| crystal | space group | system | method | result |
|---|---|---|---|---|
| AgInMg2S4 | I-42m | - | DFT-r2SCAN | frequency ω of the strongest infrared-active mode 344 cm^-1; integrated IR intensity (strongest peak) 758 km/mol; total IR intensity 2525 km/mol; highest polar LO phonon frequency 391 cm^-1 |
| Ga2O9Y4 | P2_1/c | 600 K | DFT-r2SCAN | κ_lat 1.7 W/m-K; lattice thermal conductivity κ_pure of isotopically pure material 1.7 W/m-K; κ_L at 100 nm grain size 1.5 W/m-K; thermal diffusivity of the lattice 0.62 mm²/s; volumetric heat capacity at constant volume 2.78 MJ/(m³ K); heat-capacity-weighted mean anharmonic linewidth relative to frequency (%) 7.2 |
| SbSeS5 | P1 | - | DFT-r2SCAN | powder SHG coefficient 27.4 pm/V; maximum SHG coefficient d for parallel pump and harmonic polarizations 60.9 pm/V; Miller's delta 0.253 pm/V |
| RbMgBO3 | P213 | - | DFT-r2SCAN | root-mean-square displacement of Rb along one axis at 298 K 0.112 Å; root-mean-square displacement of Mg along one axis at 298 K 0.091 Å; root-mean-square displacement of B along one axis at 298 K 0.088 Å; root-mean-square displacement of O along one axis at 298 K 0.103 Å |
| Cl4Pa | I4_1/amd | - | r²SCAN+rVV10 | F_vib including zero-point energy at 50 K 28 meV atom⁻¹; F_vib including zero-point energy at 100 K 23 meV atom⁻¹; F_vib including zero-point energy at 200 K 0.0 meV atom⁻¹; F_vib including zero-point energy at 298 K -34 meV atom⁻¹; F_vib including zero-point energy at 600 K -179 meV atom⁻¹; F_vib including zero-point energy at 1000 K -432 meV atom⁻¹ |
| BaO6SiTe | P312 | 600 K | DFT-r2SCAN | wavenumber below which modes carry 50% of the heat in a polycrystal with 100 nm grains 93 cm^-1; wavenumber below which modes carry 90% of the heat in a polycrystal with 100 nm grains 308 cm^-1 |
| Sr2AgPtO6 | P21/c | at 300 K | DFT-r2SCAN | lattice thermal conductivity along the a axis within a single 100 nm grain 1.8 W/m-K; κ_L along b in a single 100 nm grain 1.9 W/m-K; c-axis lattice thermal conductivity of a single 100 nm grain 2.1 W/m-K |
| ClH2O2Yb | P2_1/m | - | r²SCAN+rVV10 and HSE06 | static k value 10.2 |
| AgIn4AlTe8 | P-42m | at 300 K | r²SCAN+rVV10 | lattice thermal conductivity along the a axis within a single 100 nm grain 1.4 W/m-K; κ_L along b in a single 100 nm grain 1.4 W/m-K; c-axis lattice thermal conductivity of a single 100 nm grain 0.62 W/m-K |
| Mg5N4Zn | Pmmn | 300 K | DFT-r2SCAN | third-order anharmonic force in classically sampled thermal configurations as a percent of the harmonic force 16; four-phonon share of heat-carrying phonon scattering in per cent 8; percent of lattice heat conduction due to interband phonon tunneling 9 |
| BaMnO7P2 | P2_1/c | - | r²SCAN+U | F_vib including zero-point energy at 50 K 86 meV atom⁻¹; F_vib including zero-point energy at 100 K 84 meV atom⁻¹; F_vib including zero-point energy at 200 K 74 meV atom⁻¹; F_vib including zero-point energy at 298 K 57 meV atom⁻¹; F_vib including zero-point energy at 600 K -26 meV atom⁻¹; F_vib including zero-point energy at 1000 K -189 meV atom⁻¹ |
| Hf2Si | I4/mcm | - | PBEsol+SOC | plasma energy ħω_p 3.5 eV; rms Fermi velocity √⟨v_F²⟩ 0.44 ×10⁶ m/s; N_↑(E_F) + N_↓(E_F) 0.44 per eV per atom; EPC constant λ 0.24; transport electron-phonon coupling constant 0.27; energy below which phonons contribute 50% of the transport coupling constant λ_tr 15 meV |